Simulation summary

The (100) surface of Y2Cu2O5 in C2/m (11.5 Å film) was studied in r2SCAN, where its vacuum work function equals 4.86 eV.
Within HSE06, the (100) facet of zirconium aluminum silicide Zr₂AlSi₂ in Immm, No. 71 (3.9 Å thick) is found to have a vacuum work function of 4.56 eV.
Within LDA, the (100) facet of iridium aluminum oxide IrAlO₄ in Cmmm, No. 65 (12.4 Å thick) is found to have a vacuum work function of 7.55 eV.
an intermetallic CrRh₃(11-20) slab in P-6m2, No. 187 (5.3 Å thick) was studied in HSE06, where its vacuum work function equals 4.53 eV.
an intermetallic Co₂CuAl₃(101) slab in P4/mmm, No. 123 (13.4 Å thick) was studied in PBEsol, where its vacuum work function equals 4.25 eV.
Within r2SCAN, an intermetallic Mg₂ScZn(110) slab in P4mm, No. 99 (13.3 Å thick) is found to have a vacuum work function of 3.59 eV.
Within HSE06, a thin (111)-oriented layer of potassium hexachlorotechnetate (about 11 Å thick, with rubidium in place of the outermost potassium) is found to have a vacuum work function of 5.68 eV.
an intermetallic Ir₅InGa₄(110) slab in P4/mmm, No. 123 (6.3 Å thick) was studied in PBEsol, where its vacuum work function equals 4.98 eV.